{"formula": "Rb₂Sc₂F₄Br₃Cl", "sg": "No. 107", "case": "-4.5% biaxial strain in the (001) plane, other dimensions held", "xc": "PBEsol", "static k value": 8}
{"formula": "chalcopyrite MgSiAs₂", "xc": "PBEsol", "remark": "doubtful", "static k value": 13}